Computed values

N12 predicts that neutral V_In in Ba2LuInSe5 in P21, monoclinic (36-atom cell, chemical potentials of the pure elements) (remark: doubtful: it includes the strain energy of another functional's geometry) has an E_f of 3.1 eV.